DFT results

Within r²SCAN+rVV10, Ag₂ZnSnTe₃Se (No. 8) is found to have a width of the energy window where the principal components of Re ε differ in sign of 0.00 eV, a C*ab of 5, a CIE L* of 60, an a* of 2, a CIELAB yellow-blue coordinate b* of -5 and a solar absorptance αs (flat surface) of 71 %.
Within r²SCANh, TiGe₂O₆ (No. 136) is found to have a static εr of 23.6.
Within DFT-r2SCAN, MgCdSi2P4 (I-4) is found to have a BTE-calculated LTC along the a axis at 300 K using r2SCAN of 13.95 W/(m·K), a r2SCAN lattice thermal conductivity κL in the b direction at 300 K from the phonon Boltzmann equation of 13.95 W/(m·K), a κL along c at 300 K (r2SCAN-BTE) of 12.63 W/(m·K), a phonon MFP at 50% of cumulative κL at 300 K from the Boltzmann transport equation with r2SCAN of 284.4 nm, an isotope-pure κph at T = 300 K, averaged over directions (BTE, r2SCAN) of 13.87 W/(m·K) and a fractional four-phonon contribution to the inverse lifetime of heat-carrying phonons at 300 K from Boltzmann transport theory at the r2SCAN level of 7.4 %.
Within r²SCAN+rVV10, L10 MnGa is found to have a maximum atomic magnetic moment μ_max of 3.40 Bohr magnetons, a magnetization of 0.00 T, a modulus of the electron spin polarization P(EF) of 0.00 % and an energy change from FM to the most stable non-FM ordering of -60 meV per magnetic atom. Experiment gives MnGa (L1_0, P4/mmm) a saturation magnetisation of 0.78 T.
Within DFT-r2SCAN, MgTiN2 (P2/c) is found to have a modulus of elasticity in shear of 164 GPa and a tensile modulus of 385 GPa.
Within DFT-r2SCAN, GePN₃ (No. 4) is found to have a magnetic moment per atom of 0.00 Bohr magnetons per atom.
Within derived from Berry phases for the Born charges (r²SCAN), inverse trirutile Cr₂WO₆ is found to have a maximum principal value of the tungsten Born effective charge tensor of 9.38 e.
orthorhombic Ca₂Si was studied in DFT-r2SCAN, where its volume equals 27.5 Å³ per atom.